Formula, Symmetry, Method, Result
Zr3Se4, Cmmm, r²SCAN, orbital-resolved DOS at EF for Zr 4d (eV⁻¹ per Zr atom) 1.10; orbital-resolved DOS at EF for Se 4p (eV⁻¹ per Se atom) 0.10
Cl₆Hg₃PaS₂, "C2/m, No. 12", r²SCAN+rVV10, on-site magnetic moment m_Pa 0.83 μ_B
Cs2TaI6, Fm-3m, r²SCAN+rVV10, computed E_gap 0.22 eV
B₄EuO₁₂Sc₃, "C2/c, No. 15", r²SCAN, on-site magnetic moment m_Eu 6.03 μ_B
CeNdRb₂Se₄, "P2/m, No. 10", r²SCAN+rVV10, mean atomic volume 32.5 Å³ per atom
Ca3Co2Sn7, Cmmm, r²SCAN, DOS at EF with SOC 0.60 per eV per atom
MoNaO₆Si₂, "C2/c, No. 15", r²SCAN+U, modulus of the molybdenum nuclear quadrupole coupling e²Qq/h 7.71 MHz; highest-frequency Mo NQR line 2.31 MHz; zz component of the Si electric-field-gradient tensor in its principal axis system -4.63 ×10²¹ V/m²; EFG asymmetry (Si) 0.75
EuUTe4, Imm2, HSE, computed E_gap 0.00 eV